First-principles data

Q: What does HSE give for rhombohedral MgCo$_{2}$BiO$_{6}$ [R3, rhombohedral]?
A: The N(E) within ~0.4 eV of E$_{F}$ is 0.213 states/eV per atom.